Simulation summary

Formula	Symmetry	Method	Remark	net magnetic moment μ [μB/atom]
NaMg₂Pt₂	I4/mmm	r2SCAN meta-GGA	-	0.00
WI4F2	C2/m	r2SCAN+rVV10	-	0.00
RbIrS₂	R3m	r2SCAN meta-GGA	-	0.00
CsTaO₃	Cmcm	r2SCAN meta-GGA	-	0.00
Ag3TeBr	R3	r2SCAN+rVV10	-	0.00
KIO₃	Cm	r2SCAN meta-GGA	-	0.00
Hg₂SO₄	Cmme	r2SCAN+rVV10	-	0.00
WI₄Br₂	C2/m	rev-vdW-DF2	-	0.00
BaHg₂F₆	I4/mmm	r2SCAN meta-GGA	-	0.00
AgYOS	P4/nmm	r2SCAN+rVV10	-	0.00
CuBC₄N₄	P4̄3m	r2SCAN meta-GGA	-	0.00
Li2ZnMo2N4	P63mc	r2SCAN meta-GGA	-	0.00
Pb₂Ru(CN)₆	P3̄	r2SCAN+rVV10	-	0.00
Hg3TiMoO2F8	P1	r2SCAN meta-GGA	-	0.00
Li2PdSi3	P63/mmc	r2SCAN meta-GGA	-	0.00
Cu₂₀Ge₁₉O₃₀	P2/m	r2SCAN meta-GGA	-	0.00
IrSbS	Pca2₁	r2SCAN meta-GGA	-	0.00
ScTi₄CN₄	R3̄m	r2SCAN meta-GGA	-	0.00
RbHgF₃	I4/mcm	r2SCAN meta-GGA	-	0.00
Ge5Te4S	R3m	r2SCAN+D4	-	0.00
Na₂Ba₂O	Ibam	r2SCAN meta-GGA	-	0.00
RbKGe₂Cl₆	P2₁/c	r2SCAN+rVV10	-	0.00
NaNdTi2O6	Cmcm	r2SCAN meta-GGA	4f moments left out	0.00
BiAuI2Br2	C2/m	r2SCAN meta-GGA	-	0.00
FeRuP₄	P2₁/c	r2SCAN meta-GGA	-	0.00
Li2TlBi3F16	P-4	r2SCAN meta-GGA	-	0.00
LiCaSc₂C₄	Immm	r2SCAN meta-GGA	-	0.00
CsBeP	Cmcm	r2SCAN meta-GGA	-	0.00
RbKPdP₂	Cmcm	r2SCAN meta-GGA	-	0.00
Sr₂Pd₂In	C2/c	r2SCAN+rVV10	-	0.00
Sb2Br9	P-3m1	r2SCAN+rVV10	-	0.00
Au₃NbTe₄	Fmm2	r2SCAN meta-GGA	-	0.00